| crystal | case | theory | remark | summed spin population Σρ(Hf) [electrons] | summed spin population Σρ(O) [electrons] | summed spin population Σρ(P) [electrons] |
|---|---|---|---|---|---|---|
| monoclinic HfO<sub>2</sub> | P substitutional on O, charge +2, spin 1/2, on the O site with 3 Hf at a mean 2.08 Å, about C1 symmetry | r2SCAN on HSE06 geometries | this charge is never the stable one | 0.13 | 0.31 | 0.55 |